Computed values

Task: estimate the r2SCAN, for the best-conducting or the mean polarisation result for L12 Fe3Ga (space group Pm-3m) (remark: above a zero of ε1 at 0.45 eV that is too damped to count).
Answer: energy of the lowest-lying plasmon mode for the most conducting or the mean polarization 18.24 eV

Q: What does r²SCAN give for a PdPrSb(10-12) slab (space group No. 194)?
A: The E_surf is 0.90 J/m2.

Q: What does r2SCAN+rVV10 give for InRb2Te2 (space group No. 14)?
A: The compression modulus is 15 GPa.

Q: What does GGA-PBEsol give for Ga2GeTe (space group No. 122)?
A: The net magnetization is 0.00 μB/atom.